At the r²SCAN+rVV10 level, coplanar Cl_Se–V_Se defect pair in 2D 2H-WSe2 (free-standing monolayer) (remark: not checked against measurements) shows a pair binding energy (neutral pair from neutral constituents, isolated defects minus complex) of 0.54 eV.